Calculated properties

Q: What does DFT (PBE) give for Hg4SeTe3 (P-43m) (-2.4% [111] uniaxial strain) (remark: doubtful)?
A: The longest distance from Se to its first shell of neighbours is 2.770 Å.